We ran LAK on r2SCAN geometries on a Zn atom (neighbours O at 1.94, 1.97 and 2.11 Å; H at 1.77 and 1.79 Å; nearest metal In at 2.87 Å; 1.77 Å from the defect) at an O vacancy holding two H (charge 0; as two H on metals; the missing O was bonded to 3 In and 1 Zn; nearest metals Zn at 1.9 Å, In at 2.1 Å, In at 2.2 Å, In at 2.7 Å and Zn at 3.2 Å) in amorphous In-Zn oxide (In:Zn = 1:1) (remark: such values missed their lab check; a learned potential made the glass) and found that its ⁶⁷Zn quadrupolar coupling constant C_Q is 24.0 MHz and its ηQ is 0.26.
We ran r2SCAN on a Zn atom (neighbours O at 1.97, 2.01 and 2.11 Å; H at 1.66 Å; nearest metal Zn at 2.64 Å; 1.66 Å from the defect) at interstitial H (charge -1; as H on metal; nearest metals Zn at 1.7 Å, Zn at 1.9 Å, Zn at 2.3 Å, Zn at 2.8 Å and Zn at 3.0 Å) in amorphous Ga-Zn mixed oxide with a molar Ga-to-Zn ratio of 1:1 (remark: such values missed their lab check; a learned potential made the glass; usually not the lowest form at this charge; includes a lasting rearrangement of the glass) and found that its ⁶⁷Zn quadrupolar coupling constant C_Q is 33.4 MHz and its ηQ is 0.55.
We ran r2SCAN on a Zn atom (with a share of the trapped electrons; neighbours O at 1.97, 1.99 and 2.14 Å; nearest metal Zn at 2.54 Å; 1.82 Å from the defect) at an O vacancy (charge 0; the missing O was bonded to 1 In and 3 Zn; nearest metals Zn at 1.4 Å, Zn at 1.8 Å, In at 2.0 Å, Zn at 2.5 Å and Zn at 3.1 Å) in amorphous In-Zn oxide (In:Zn = 1:3) (remark: such values missed their lab check; a learned potential made the glass; the structure isn't a minimum in HSE06) and found that its ⁶⁷Zn quadrupolar coupling constant C_Q is 15.8 MHz and its ηQ is 0.34.
We ran HSE06 on r2SCAN geometries on a Zn atom (bonded to 3 O at 1.81 to 1.92 Å) in amorphous Ga-Zn oxide (Ga:Zn = 1:2) (defect-free, quenched sample 1) (remark: such values missed their lab check; a learned potential made the glass) and found that its ⁶⁷Zn quadrupolar coupling constant C_Q is 55.4 MHz.
We ran r2SCAN on a Zn atom (bonded to 4 O at 1.90 to 2.28 Å) in reduced-density amorphous InGaZnO₄ (ρ = 5.24 g cm⁻³) (defect-free, melt-quenched sample 7) (remark: such values missed their lab check; a learned potential made the glass) and found that its ⁶⁷Zn quadrupolar coupling constant C_Q is 29.4 MHz and its ηQ is 0.47.
When a Zn atom (with a share of the trapped electrons; neighbours O at 1.93 and 2.03 Å; nearest metal Zn at 2.42 Å; 1.53 Å from the defect) at an O vacancy (charge 0; the missing O was bonded to 1 In and 3 Zn; nearest metals Zn at 1.5 Å, Zn at 1.7 Å, Zn at 1.8 Å, In at 2.3 Å and Zn at 3.3 Å) in amorphous In-Ga-Zn oxide (In:Ga:Zn = 1:1:4) is calculated with HSE06 on r2SCAN geometries (remark: such values missed their lab check; a learned potential made the glass), the ⁶⁷Zn quadrupolar coupling constant C_Q is 40.2 MHz and the ηQ is 0.57.
We ran LAK on r2SCAN geometries on a Zn atom (bonded to 4 O at 1.92 to 2.03 Å) in amorphous multicomponent oxide with In, Ga and Zn cations in a mole ratio of 3:1:2 (defect-free, melt-quenched sample 2) (remark: such values missed their lab check; a learned potential made the glass) and found that its ⁶⁷Zn quadrupolar coupling constant C_Q is -16.0 MHz.
When a Zn atom (bonded to 4 O; 3.75 Å from the defect) at an O vacancy (charge +2; the missing O was bonded to 1 In, 2 Ga and 1 Zn; nearest metals Zn at 2.3 Å, In at 2.6 Å, Ga at 2.8 Å, Ga at 2.9 Å and Ga at 3.1 Å) in amorphous In-Ga-Zn oxide (In:Ga:Zn = 1:3:6) is calculated with HSE06 on r2SCAN geometries (remark: such values missed their lab check; a learned potential made the glass), the ⁶⁷Zn quadrupolar coupling constant C_Q is 42.4 MHz.
We ran r2SCAN on a Zn atom (bonded to 4 O at 1.92 to 2.15 Å) in amorphous multicomponent oxide with In, Ga and Zn cations in a mole ratio of 4:2:3 (defect-free, melt-quenched sample 4) (remark: such values missed their lab check; a learned potential made the glass) and found that its ⁶⁷Zn quadrupolar coupling constant C_Q is -26.7 MHz and its ηQ is 0.76.
We ran LAK on r2SCAN geometries on a Zn atom (bonded to 4 O; 3.66 Å from the defect) at an O vacancy holding one H (charge -1; as H on metal; the missing O was bonded to 1 In, 2 Ga and 1 Zn; nearest metals Ga at 1.3 Å, In at 1.7 Å, Zn at 2.7 Å, Ga at 3.1 Å and Zn at 3.3 Å) in amorphous multicomponent oxide with In, Ga and Zn cations in a mole ratio of 2:1:3 (remark: such values missed their lab check; a learned potential made the glass; metals trap two of the electrons, and in HSE06 such forms are almost never as stable as charge +1) and found that its ⁶⁷Zn quadrupolar coupling constant C_Q is 27.2 MHz.
When a Zn atom (bonded to 4 O at 1.93 to 2.09 Å) in amorphous In-Ga-Zn oxide (In:Ga:Zn = 5:1:6) (defect-free, quenched sample 1) is calculated with r2SCAN with semicore states (remark: such values missed their lab check; a learned potential made the glass), the ⁶⁷Zn quadrupolar coupling constant C_Q is 10.2 MHz.
When a Zn atom (bonded to 4 O at 1.93 to 2.04 Å) in amorphous multicomponent oxide with In, Ga and Zn cations in a mole ratio of 1:1:2 (defect-free, melt-quenched sample 2) is calculated with HSE06 on r2SCAN geometries (remark: such values missed their lab check; a learned potential made the glass), the ⁶⁷Zn quadrupolar coupling constant C_Q is 22.3 MHz.